Calculated properties

Sr2TeSeO6 (space group No. 6) was studied in PBE0@PBE, where its calculated minimum vertical band gap equals 4.715 eV. Within MACE-MPA-0 (machine-learned potential), Ti2CoNi3Si6 (space group No. 38) (remark: doubtful: it relaxed to a cell whose proportions differ from the given one's by over 8%) is found to have a volume per atom of 14 Å^3/atom. HfZr2TiSe8 (space group No. 111) was studied in MACE-MPA-0 (machine-learned potential), where its elastic stiffness constant C11 equals 128.8 GPa, its elastic stiffness constant C12 equals 56.43 GPa, its elastic stiffness constant C13 equals 57.27 GPa, its elastic stiffness constant C33 equals 124.2 GPa and its elastic stiffness constant C44 equals -46.69 GPa. Within revPBE, TiSiO4 (space group No. 5) (remark: doubtful) is found to have an orientationally averaged effective hole mass (harmonic average) of 3.008 m_e. IrPdNiSi6 (space group Imm2) was studied in r2SCAN+rVV10, where its calculated electronic band gap equals 0.0 eV. Within PBE, ordered Hf0.5Zr0.5S2 (space group No. 119) is found to have a volume per atom of 24 Å^3/atom. Within RPBE, Ca2HfZrS6 (space group R3) (at 2 GPa) is found to have a calculated electronic band gap of 1.6 eV. A sheet of MoSSe (+2% biaxial strain in its plane) was studied in PBE, where its calculated electronic band gap equals 1.1 eV. Within PBE, h-MgO (space group P63/mmc) (-1.6% biaxial strain in the (11-20) plane) is found to have an elastic strain energy of 3.485 meV/atom and a mean biaxial stress (tension positive) of -2.946 GPa. PbAl2SnO6 (space group No. 121) was studied in PBEsol, where its CBM effective mass equals 0.64 m_e. Within PET-OMat-S (machine-learned potential), Fe2Mn2Ni (space group I4mm) (remark: not the ground state) is found to have a ΔE_f of 0.1 eV atom⁻¹. Within MACE-MPA-0 (machine-learned potential), B4P2AsSb (space group No. 8) is found to have a ΔE_f of 0.0 eV atom⁻¹. Within PET-OMat-S+D3(BJ) (machine-learned potential), 1T-HfSe2 (space group P-3m1) (+1.5% shear strain between [11-20] and [0001]) is found to have a frequency of the lowest Γ-point optical mode (negative values denote imaginary frequencies) of 87.81 cm⁻¹. Ti2Nb2Co5Ni (space group No. 123) was studied in SevenNet-0 (machine-learned potential), where its elastic stiffness constant C11 equals 186.6 GPa, its elastic stiffness constant C12 equals 188.0 GPa, its elastic stiffness constant C13 equals 167.0 GPa, its elastic stiffness constant C33 equals 197.6 GPa and its elastic stiffness constant C44 equals 46.08 GPa. Within PBE, Ag3Zn3Ge2 (space group No. 25) is found to have a volume per atom of 17 Å^3/atom. Within r2SCAN+rVV10, LiLaVO4 (space group No. 129) (magnetic moments reversed on every other (100) plane) is found to have a volume per atom of 12 Å^3/atom.